formula & symmetry & method & barrier to sliding [meV/Å²] & barrier to sliding, at the harder gap if there are two [meV/Å²] \\
\hline
triclinic Nd(NH$_{2}$SO$_{3}$)$_{3}$·2H$_{2}$O & P$\bar{1}$, No. 2 & r²SCAN+D4 & 27.79 & 27.79 \\
orthorhombic boron monoselenide & Cmc2$_{1}$, No. 36 & r²SCAN+rVV10 & 0.90 & 0.90 \\